Computed values

SOGGA predicts that Ba2GeS3 (C2/c, #15) (remark: doubtful) has a n(193 nm) of 1.736. PBEsol gives rock-salt hafnium nitride a density of electronic states g(E) within roughly 0.2 eV on either side of the Fermi level of 0.303 states/eV per atom and an average band velocity magnitude at EF of 10.91 10⁵ m/s. PBEsol predicts that Fe2Mn3Ni2Ru (R3m, #160) (remark: doubtful) has a cell volume per atom of 10.9 Å³ per atom. LDA predicts that Co4Cr (I4/m, #87) has a magnetic moment of 0.46 μ_B/atom. PET-OMat-S (machine-learned potential) gives Mg2Cd2ZnS5 (Imm2) an E_f of -0.98 eV/atom. r²SCAN predicts that CoF6Mn (R-3, #148) has a density of 4.144 g/cm^3, an average distance from each atom to its closest neighbor of 1.851 Å, a lattice parameter a of 4.886 Å, a cell length c of 13.24 Å and an average distance from the Mn site to its 6 nearest neighbors of 1.832 Å. r2SCAN+D3(BJ) gives COTe (R3m, #160) (at 2 GPa) a conduction-band effective mass of 0.83 m_e. vdW-DF2 gives SrCuCd2F8 (Cmmm) a maximum local spin moment of 0.742 Bohr magnetons. BEEF-vdW gives Cr4Al2SiC (P-6m2) a magnetic moment of 0.28 μ_B/atom. LDA gives Bi2ClS3ScSe (Cm, #8) (+1.5% biaxial strain in the (001) plane, other dimensions held) a calculated lowest direct band-gap energy E_dir of 1.813 eV. PBEsol gives mercury tungstate (I4_1/a, #88) a density of 9.599 g/cm^3, an average distance from each atom to its closest neighbor of 1.907 Å, a lattice parameter a of 5.280 Å, a cell length c of 11.13 Å and an average distance from the Hg site to its 8 nearest neighbors of 2.449 Å. In the lab, HgWO4 (monoclinic, C2/c) shows a density of 9.212 g/cm³. r²SCAN predicts that FeIr2Zn (R-3m, #166) (spins parallel) has a density of electronic states g(E) within roughly 0.4 eV on either side of the Fermi level of 0.632 states/eV per atom, a spin polarization near the Fermi level of -20.24 % and a maximum local spin moment of 3.156 Bohr magnetons.